Calculated properties

According to HSE06 (partly with r²SCAN force constants) + T-matrix and Boltzmann transport, Ni in an interstitial position in BN in F-43m, #216 (charge state +2, 2 unpaired electrons, free-carrier scattering neglected, defect concentration 1 × 10²⁰ cm⁻³) (remark: the same calculation in r2SCAN missed its lab check on dopants that give free carriers; the defect's scattering is probably a little low; leaves out scattering by the defect's spin or reorientation) has a κL reduction at 300 K of 70 % and a thermal resistivity increment ΔW (300 K) of 2.5 m K/kW.
At the PBEsol (partly with r²SCAN force constants) + T-matrix and Boltzmann transport level, Ir replacing Si in 4H-CSi in P63mc, #186 (4H polytype, Si(h) site, q = +1, no phonon-carrier scattering, defect concentration 1×10²⁰ cm⁻³, directionally averaged) (remark: the same calculation in r2SCAN missed its lab check on dopants that give free carriers; the defect's scattering is probably a little low; from a small supercell, whose images affect the defect strongly; the force constants are rough) shows a κL reduction at 300 K of 69 % and a thermal resistivity increment ΔW (300 K) of 5.3 m K/kW.